Computed values

When [Cd(HO2)2(H2O)4] dissolved in water (octahedral, singlet, ligand bound by 2 O, protonated at O ×2; ligand, in any protonation state: peroxide) is calculated with B3LYP-D4/C-PCM with no outer waters, the distance from Cd to the nearest O donor atom of the ligand is 2.199 Å, the longest bond length from Cd to the ligand's O is 2.210 Å, the shortest cadmium–water bond length is 2.423 Å and the longest Cd–water bond distance is 2.510 Å.